DFT results

chromium fluoride CrF₂ (space group No. 55) | r2SCAN+U | ΔHf: -2.7 eV atom⁻¹; vs measured: CrF2 (P21/c): formation enthalpy -757 kJ/mol (298 K)
SrCo3Ga2 (space group P6/mmm), no spin | r²SCAN | ΔHf: 0.0 eV atom⁻¹
SeCl₄SO₃ (space group No. 4) | r2SCAN+D4 | ΔHf: -0.8 eV atom⁻¹
cerium nickel fluoride CeNiF₆ (space group No. 148) | r2SCAN+U | ΔHf: -3.3 eV atom⁻¹
cesium lutetium oxide CsLuO₂ (space group No. 164) | r2SCAN+rVV10 | ΔHf: -2.9 eV atom⁻¹
zirconium oxide ZrO₂ (space group No. 139) | GGA-PBE | ΔHf: -2.5 eV atom⁻¹; vs measured: ZrO2 (monoclinic, P21/c): formation enthalpy -261.5 kcal/mol (298 K)
Ni₆Si₂As (space group No. 189) | r²SCAN | ΔHf: -0.4 eV atom⁻¹
FeLi₂SiO₄ (space group No. 129) | r2SCAN+U | ΔHf: -2.4 eV atom⁻¹
magnesium ruthenium arsenide MgRuAs (space group No. 129) | r²SCAN | ΔHf: -0.5 eV atom⁻¹
scandium vanadium iron silicide ScVFeSi₂ (space group No. 12) | r²SCAN | ΔHf: -0.5 eV atom⁻¹
FeSbO₄ (space group No. 13) | r²SCAN | ΔHf: -1.5 eV atom⁻¹
Cs2P4O11 (space group P1) | r²SCAN | ΔHf: -2.3 eV atom⁻¹
BaSr2Ag3P3 (space group P6322) | r²SCAN | ΔHf: -0.9 eV atom⁻¹
silver tantalum sulfide Ag₃TaS₄ (space group No. 217) | r²SCAN | ΔHf: -0.4 eV atom⁻¹
Rb2CrBr4 (space group P4/mmm) | r2SCAN+U | ΔHf: -1.6 eV atom⁻¹
sodium cobalt nitride NaCoN (space group No. 63) | r²SCAN | ΔHf: 0.1 eV atom⁻¹